Computed values

Zr2Ru3Sb2 in R3m / DFT (r2SCAN) / highest phonon frequency ω_max 271 1/cm / highest zone-centre LO frequency 271 1/cm / DOS-weighted average phonon frequency ωav 172 1/cm / Debye temperature from the mean phonon frequency 329 K / maximum phonon gap width Δω_max 0 1/cm / zero-point vibrational energy 31.9 meV per atom
tetragonal Sr₃TiRuO₇ in No. 107 / DFT (r2SCAN) (remark: has imaginary modes; may be too low, without LO-TO splitting) / highest phonon frequency ω_max 813 1/cm
monoclinic LaAgSnSe₃ in No. 11 / r2SCAN+rVV10 / highest phonon frequency ω_max 190 1/cm / highest zone-centre LO frequency 190 1/cm / DOS-weighted average phonon frequency ωav 105 1/cm / Debye temperature from the mean phonon frequency 201 K / maximum phonon gap width Δω_max 0 1/cm / zero-point vibrational energy 19.5 meV per atom
cubic In₄As₃P in No. 215 / r2SCAN+rVV10 / highest phonon frequency ω_max 317 1/cm / highest zone-centre LO frequency 314 1/cm / DOS-weighted average phonon frequency ωav 162 1/cm / Debye temperature from the mean phonon frequency 310 K / maximum phonon gap width Δω_max 71 1/cm / zero-point vibrational energy 30.0 meV per atom
monoclinic C₆H₄CdN₄S₂ in No. 11 / r2SCAN+rVV10 / highest phonon frequency ω_max 3192 1/cm / DOS-weighted average phonon frequency ωav 865 1/cm / Debye temperature from the mean phonon frequency 1659 K / maximum phonon gap width Δω_max 1028 1/cm / zero-point vibrational energy 160.8 meV per atom / gravimetric heat capacity at constant volume (298 K) 0.703 J/(g K)
O3-NaScO2 in R-3m / DFT (r2SCAN) / highest phonon frequency ω_max 659 1/cm / highest zone-centre LO frequency 659 1/cm / DOS-weighted average phonon frequency ωav 332 1/cm / Debye temperature from the mean phonon frequency 638 K / maximum phonon gap width Δω_max 0 1/cm / zero-point vibrational energy 61.8 meV per atom
rhombohedral RbTlO₂ in No. 166 / DFT (r2SCAN) / highest phonon frequency ω_max 436 1/cm / highest zone-centre LO frequency 430 1/cm / DOS-weighted average phonon frequency ωav 210 1/cm / Debye temperature from the mean phonon frequency 403 K / maximum phonon gap width Δω_max 39 1/cm / zero-point vibrational energy 39.1 meV per atom
monoclinic Li₂SnS₃ in No. 15 / DFT (r2SCAN) / highest phonon frequency ω_max 384 1/cm / DOS-weighted average phonon frequency ωav 208 1/cm / Debye temperature from the mean phonon frequency 398 K / maximum phonon gap width Δω_max 0 1/cm / zero-point vibrational energy 38.6 meV per atom / gravimetric heat capacity at constant volume (298 K) 0.596 J/(g K)